Simulation summary

Formula, Space group, Method, Result, lab value
YPTeSe3, No. 2, r2SCAN+rVV10, "∂Eg/∂p -108 meV/GPa; theoretical hydrostatic deformation potential of the gap (dE_g/dlnV) 2.50 eV; theoretical direct band gap deformation potential ∂Eg,dir/∂ln V 1.94 eV; bulk modulus −V(∂P/∂V) 23.1 GPa", -
BiMg2AlO6, No. 146, r2SCAN meta-GGA, "∂Eg/∂p 34.9 meV/GPa; theoretical hydrostatic deformation potential of the gap (dE_g/dlnV) -5.99 eV; theoretical direct band gap deformation potential ∂Eg,dir/∂ln V -6.13 eV; bulk modulus −V(∂P/∂V) 172 GPa", -
Li2MgBr4, No. 65, r2SCAN meta-GGA, "∂Eg/∂p 73.5 meV/GPa; theoretical hydrostatic deformation potential of the gap (dE_g/dlnV) -1.62 eV; theoretical direct band gap deformation potential ∂Eg,dir/∂ln V -1.62 eV; bulk modulus −V(∂P/∂V) 22.0 GPa", -
MnSnMoO6, P42nm, r2SCAN+U, "∂Eg/∂p 18.5 meV/GPa; theoretical hydrostatic deformation potential of the gap (dE_g/dlnV) -3.93 eV; theoretical direct band gap deformation potential ∂Eg,dir/∂ln V -4.33 eV; d ln μ/d ln V of the magnetic moment μ 0.31; bulk modulus −V(∂P/∂V) 212 GPa", -
CoReO4, No. 65, r2SCAN+U, ∂Eg/∂p -8.9 meV/GPa; theoretical hydrostatic deformation potential of the gap (dE_g/dlnV) 1.56 eV; d ln μ/d ln V of the magnetic moment μ 0.25; bulk modulus −V(∂P/∂V) 175 GPa, -
Y2AgCuO4, No. 187, r2SCAN meta-GGA, "∂Eg/∂p 28.9 meV/GPa; theoretical hydrostatic deformation potential of the gap (dE_g/dlnV) -3.42 eV; theoretical direct band gap deformation potential ∂Eg,dir/∂ln V -4.15 eV; bulk modulus −V(∂P/∂V) 118 GPa", -
Li5OsO6, No. 12, r2SCAN meta-GGA, "∂Eg/∂p -6.3 meV/GPa; theoretical hydrostatic deformation potential of the gap (dE_g/dlnV) 0.59 eV; theoretical direct band gap deformation potential ∂Eg,dir/∂ln V 1.00 eV; d ln μ/d ln V of the magnetic moment μ 0.39; bulk modulus −V(∂P/∂V) 93.9 GPa", -
AlSiAs3, Pnma, r2SCAN meta-GGA, "∂Eg/∂p -24.5 meV/GPa; theoretical hydrostatic deformation potential of the gap (dE_g/dlnV) 1.79 eV; theoretical direct band gap deformation potential ∂Eg,dir/∂ln V -3.39 eV; bulk modulus −V(∂P/∂V) 73.2 GPa", -
Hf3N4, R-3m, r2SCAN meta-GGA, "∂Eg/∂p -10.0 meV/GPa; theoretical hydrostatic deformation potential of the gap (dE_g/dlnV) 2.18 eV; theoretical direct band gap deformation potential ∂Eg,dir/∂ln V 3.19 eV; bulk modulus −V(∂P/∂V) 219 GPa", "Hf3N4 (cubic (c-Hf3N4), I-43d): bulk modulus = 227 GPa"
Ba3Zn5In2O11, No. 216, r2SCAN meta-GGA, "∂Eg/∂p 25.8 meV/GPa; theoretical hydrostatic deformation potential of the gap (dE_g/dlnV) -2.91 eV; theoretical direct band gap deformation potential ∂Eg,dir/∂ln V -2.91 eV; bulk modulus −V(∂P/∂V) 113 GPa", -
K2Pt(H2O2)(CN)4, No. 15, r2SCAN meta-GGA, "∂Eg/∂p -426 meV/GPa; theoretical hydrostatic deformation potential of the gap (dE_g/dlnV) 7.02 eV; theoretical direct band gap deformation potential ∂Eg,dir/∂ln V 7.02 eV; bulk modulus −V(∂P/∂V) 16.5 GPa", -
Sr2MgF6, I4/mmm, r2SCAN meta-GGA, "∂Eg/∂p 44.6 meV/GPa; theoretical hydrostatic deformation potential of the gap (dE_g/dlnV) -3.17 eV; theoretical direct band gap deformation potential ∂Eg,dir/∂ln V -3.17 eV; bulk modulus −V(∂P/∂V) 71.0 GPa", -
YCl4, C2/m, r2SCAN+rVV10, ∂Eg/∂p 79.1 meV/GPa; theoretical hydrostatic deformation potential of the gap (dE_g/dlnV) -0.44 eV; bulk modulus −V(∂P/∂V) 5.5 GPa, -
Ba2ZnRhO6, Fm-3m, r2SCAN meta-GGA, "∂Eg/∂p 10.5 meV/GPa; theoretical hydrostatic deformation potential of the gap (dE_g/dlnV) -1.44 eV; theoretical direct band gap deformation potential ∂Eg,dir/∂ln V -1.44 eV; d ln μ/d ln V of the magnetic moment μ 0.17; bulk modulus −V(∂P/∂V) 137 GPa", -
cubic ruthenium tetraoxide, -, r2SCAN+rVV10, "∂Eg/∂p -81.9 meV/GPa; theoretical hydrostatic deformation potential of the gap (dE_g/dlnV) 1.40 eV; theoretical direct band gap deformation potential ∂Eg,dir/∂ln V 1.40 eV; bulk modulus −V(∂P/∂V) 17.1 GPa", -
KGdS2, No. 166, r2SCAN+rVV10, "∂Eg/∂p -45.6 meV/GPa; theoretical hydrostatic deformation potential of the gap (dE_g/dlnV) 2.16 eV; theoretical direct band gap deformation potential ∂Eg,dir/∂ln V 2.16 eV; d ln μ/d ln V of the magnetic moment μ 0.01; bulk modulus −V(∂P/∂V) 47.5 GPa", -
C9H6CoN8O2, No. 5, r2SCAN+rVV10, "∂Eg/∂p -53.1 meV/GPa; theoretical hydrostatic deformation potential of the gap (dE_g/dlnV) 1.20 eV; theoretical direct band gap deformation potential ∂Eg,dir/∂ln V 1.17 eV; d ln μ/d ln V of the magnetic moment μ -0.01; bulk modulus −V(∂P/∂V) 22.6 GPa", -
C14H28Co3N6O20P4, No. 2, r2SCAN+rVV10, "∂Eg/∂p -0.5 meV/GPa; theoretical hydrostatic deformation potential of the gap (dE_g/dlnV) 0.01 eV; theoretical direct band gap deformation potential ∂Eg,dir/∂ln V 0.03 eV; d ln μ/d ln V of the magnetic moment μ -0.01; bulk modulus −V(∂P/∂V) 21.7 GPa", -
CeZnB5O10, P21/c, r2SCAN+U, "∂Eg/∂p -3.5 meV/GPa; theoretical hydrostatic deformation potential of the gap (dE_g/dlnV) 0.55 eV; theoretical direct band gap deformation potential ∂Eg,dir/∂ln V 0.49 eV; d ln μ/d ln V of the magnetic moment μ 0.05; bulk modulus −V(∂P/∂V) 158 GPa", -
RbNaSeO3, No. 164, r2SCAN meta-GGA, "∂Eg/∂p 2.0 meV/GPa; theoretical hydrostatic deformation potential of the gap (dE_g/dlnV) -0.07 eV; theoretical direct band gap deformation potential ∂Eg,dir/∂ln V -0.45 eV; bulk modulus −V(∂P/∂V) 35.3 GPa", -
LiCrGe2O6, No. 15, r2SCAN+U, "∂Eg/∂p 31.9 meV/GPa; theoretical hydrostatic deformation potential of the gap (dE_g/dlnV) -3.70 eV; theoretical direct band gap deformation potential ∂Eg,dir/∂ln V -3.35 eV; d ln μ/d ln V of the magnetic moment μ 0.09; bulk modulus −V(∂P/∂V) 116 GPa", -
Ca2InGaF8, No. 10, r2SCAN meta-GGA, ∂Eg/∂p -165 meV/GPa; theoretical hydrostatic deformation potential of the gap (dE_g/dlnV) 8.37 eV; bulk modulus −V(∂P/∂V) 50.6 GPa, -
C14H12CuN6NiO2, No. 15, r2SCAN+rVV10, "∂Eg/∂p 41.6 meV/GPa; theoretical hydrostatic deformation potential of the gap (dE_g/dlnV) -0.65 eV; theoretical direct band gap deformation potential ∂Eg,dir/∂ln V -0.62 eV; bulk modulus −V(∂P/∂V) 15.6 GPa", -
K6CdTe4, No. 186, r2SCAN+rVV10, "∂Eg/∂p -131 meV/GPa; theoretical hydrostatic deformation potential of the gap (dE_g/dlnV) 1.77 eV; theoretical direct band gap deformation potential ∂Eg,dir/∂ln V 1.77 eV; bulk modulus −V(∂P/∂V) 13.5 GPa", -